First-principles data

We ran r2SCAN on B4 Nb1 Y1(110) [Pbam] and found that its surface energy per unit area is 2.55 J/m^2.

We ran r2SCAN on the (111) surface of VRuP [F-43m] and found that its surface energy per unit area is 2.09 J/m^2.

When Au2 O6 Pt1 [Pnnm] is calculated with r2SCAN, the computed electronic band gap is 0.00 eV.

When Si13F42 [Pm] is calculated with HSE06, the computed electronic band gap is 3.13 eV.